First-principles data

compound  symmetry  case  functional  result
K3NaAu2As2  C2/m  -  r2SCAN meta-GGA  ion-clamped dielectric constant 6.92
CdNa$_{2}$Sb$_{2}$Sr  #26  -  G₀W₀@r2SCAN (with r2SCAN's spin-orbit coupling added)  smallest direct bandgap in single-shot GW (G₀W₀) with spin–orbit effects 0.81 eV; computed minimum direct gap minus fundamental gap from G0W0 with spin-orbit coupling 0.00 eV
F$_{3}$H$_{6}$InN$_{2}$  #12  -  HSE06+D3  magnetic moment 0.0 μB/atom
Br$_{4}$Li$_{2}$Mg  #31  -  r2SCAN meta-GGA  ion-clamped dielectric constant 2.67; frequency of the lowest-lying optic mode at the zone centre 38 cm^-1; highest optical phonon frequency for q → 0 including the nonanalytic term 364 cm^-1
TeSe5  P2  start: r²SCAN  GW (G₀W₀@r2SCAN)  computed energy gap 0.8 eV
As$_{4}$CdGe$_{2}$Zn  #82  -  r2SCAN meta-GGA  computed Kane energy at the minimum direct band gap 4.63 eV; computed absorption onset relative to the band gap 0.24 eV
Li2SiN2  I-42d  -  HSE06 hybrid DFT  computed minimum direct band gap 6.01 eV
BaSi2B2O8  Pnma  temperature: 300  Boltzmann equation in r2SCAN  average lattice thermal conductivity at 300 K from the Boltzmann transport equation with r2SCAN 4.48 W/(m·K); smallest principal value of the lattice thermal conductivity tensor at 300 K calculated with the r²SCAN functional 3.73 W/(m·K); ratio of the largest to the smallest principal lattice thermal conductivity at 300 K calculated with r2SCAN 1.6; average frequency-normalised phonon broadening at 300 K at the r2SCAN level 1.2 %; r2SCAN BTE coherent share of κ$_{lat}$ at 300 K 12 %
YCdTe  P4/nmm  -  r2SCAN meta-GGA  magnetic moment 0.0 μB/atom
Li$_{4}$NaSb$_{4}$  #71  -  r2SCAN+rVV10  crystallographic density D$_{x}$ 4.62 g cm⁻³; energy relative to the most stable decomposition products 63 meV atom⁻¹; E$_{coh}$ per atom 2.56 eV atom⁻¹; DOS at the Fermi level 0.19 per eV per atom
B$_{2}$KO$_{6}$Sb  #148  -  HSE06 hybrid DFT  computed minimum direct band gap 6.05 eV; computed band gap in the presence of spin-orbit coupling 5.49 eV
sulvanite-type Cu$_{3}$Te$_{4}$V  #215  temperature: 300, bands: hse06, carriers: electrons, doping: 19  perturbation theory (r2SCAN)  electronic dielectric constant supplied to AMSET 10.1